compound, symmetry, theory, result
rhombohedral ordered InSe₀.₅S₀.₅, R3m, PBE+D3(BJ), hole mass (harmonic mean over directions) 0.214 m_e
tetragonal V₂CO₂, I-4m2, r2SCAN+rVV10, magnetic moment 0.36 μB/atom